Calculated properties

α-cristobalite SiO$_2$(101) surface with 4.9 single silanol groups per nm², loss peak (mostly the O-H stretch of OH bonded to Hf; the lower in wavenumber of 2 such) in the infrared difference spectrum (after less before, reacting groups only, field normal to the surface, 20 cm-1 line width) of the step Hf-O-H* + SiMe3(NMe2) → Hf-O-SiMe3* + HNMe2 (earlier: HfCl4 binds at O-H and loses Cl as HCl, then H2O replaces the grafted group's Cl with OH, releasing HCl (three times)), simulation cell of 1.6 nm² by r2SCAN+rVV10 (remark: not checked against measurements; the product may have lower forms) -> IR band strength lost per cell, taken as that of one line with the same peak amplitude 7.9 km/mol